Compound	Space group	System	Theory	Result
BaYIn<sub>2</sub>(110) slab	P4/mmm	t<sub>film</sub> = 8.3 Å	r²SCAN	average nearest-neighbour interatomic distance 3.270 Å; film thickness t from the outermost nuclear positions 6.611 Å; minimum interatomic distance 3.100 Å
NbNi<sub>2</sub>(100) slab	Cmcm	t<sub>film</sub> = 7.8 Å	GGA-PBEsol	average nearest-neighbour interatomic distance 2.522 Å; film thickness t from the outermost nuclear positions 6.325 Å; minimum interatomic distance 2.519 Å
ordered Ga<sub>0.25</sub>Al<sub>0.75</sub>As<sub>0.75</sub>Sb<sub>0.25</sub>(11-20) slab	P3m1	t<sub>film</sub> = 8.2 Å	HSE	average nearest-neighbour interatomic distance 2.455 Å; film thickness t from the outermost nuclear positions 7.209 Å; minimum interatomic distance 2.401 Å
Mo<sub>4</sub>InGeC<sub>2</sub>(11-20) slab	P-6m2	t<sub>film</sub> = 7.8 Å	r²SCAN	average nearest-neighbour interatomic distance 2.222 Å; film thickness t from the outermost nuclear positions 6.585 Å; minimum interatomic distance 1.985 Å
MgCd2SSe2	Cmc21	(100) surface, 12.6 Å film	HSE	average nearest-neighbour interatomic distance 2.536 Å; film thickness t from the outermost nuclear positions 10.82 Å; minimum interatomic distance 2.468 Å
Cs2NpBr6	Fm-3m	(111) surface, 12.7 Å film	GGA-PBEsol	average nearest-neighbour interatomic distance 2.966 Å; film thickness t from the outermost nuclear positions 9.472 Å; minimum interatomic distance 2.728 Å
Hf<sub>2</sub>Zn<sub>2</sub>Ga(100) slab	Cmmm	t<sub>film</sub> = 10.5 Å	r²SCAN	average nearest-neighbour interatomic distance 2.665 Å; film thickness t from the outermost nuclear positions 8.803 Å; minimum interatomic distance 2.481 Å
TiAl3N4	I4/mmm	(100) surface, 10.3 Å film	r²SCAN	average nearest-neighbour interatomic distance 2.005 Å; film thickness t from the outermost nuclear positions 8.385 Å; minimum interatomic distance 1.974 Å
Pb<sub>2</sub>SBr<sub>2</sub>	Cmcm	freestanding sheet, 2-layer-thick film	r2SCAN+rVV10	average nearest-neighbour interatomic distance 2.879 Å; distance between the outermost atomic planes 11.98 Å; average interlayer spacing 6.828 Å
BaRu2O6	Pbam	(100) surface, 9.0 Å film	r²SCAN	average nearest-neighbour interatomic distance 1.965 Å; film thickness t from the outermost nuclear positions 8.062 Å; minimum interatomic distance 1.812 Å
Ga<sub>3</sub>Al<sub>2</sub>NP<sub>4</sub>	-	(010) slab, ~8 Å thick, indexed on the ordered crystal's axes, outermost P replaced by As	GGA-PBEsol	average nearest-neighbour interatomic distance 2.168 Å; distance between the outermost atomic planes 6.614 Å; shortest interatomic distance between a substituted site and the remainder of the film 2.388 Å
NiGe4	P4/nbm	(001) surface, 10.4 Å film	GGA-PBEsol	average nearest-neighbour interatomic distance 2.433 Å; film thickness t from the outermost nuclear positions 7.880 Å; minimum interatomic distance 2.364 Å